DFT results

DFT-LDA run on NaInTe2 (C2) (remark: doubtful: it includes the strain energy of another functional's geometry) finished: formation energy per atom = -0.5 eV atom⁻¹
HSE06 hybrid DFT run on VMoSe2Te2 (P-6m2) (remark: doubtful: it includes the strain energy of another functional's geometry) finished: formation energy per atom = -0.5 eV atom⁻¹
r2SCAN meta-GGA run on CuSc2ZrO (P4/mmm) finished: formation energy per atom = -1.3 eV atom⁻¹
r2SCAN-L run on MgCd2SeTe2 (Cm) finished: formation energy per atom = -0.8 eV atom⁻¹